compound	symmetry	case	theory	remark	isotropic ¹⁴N hfcc [MHz]	axial part b of the ¹⁴N hyperfine interaction (A∥ = a_iso + 2b) [MHz]	¹⁴N nuclear quadrupole coupling constant [MHz]	∫(ρ↑ − ρ↓) dV over the atom's Voronoi cell [electrons]
β-Si₃N₄	P6₃/m, no. 176	complex formed by a N monovacancy and interstitial H (V_N–Hᵢ), charge +1, spin 1/2, on the N site with 3 Si at a mean 1.73 Å, about Cs symmetry, nucleus: N with 3 Si at 1.69 to 1.74 Å, 3.16 Å from the atom with the most spin	DD-PBE0 on HSE06 geometries	this charge is never the stable one	25.4	4.05	-2.09	0.082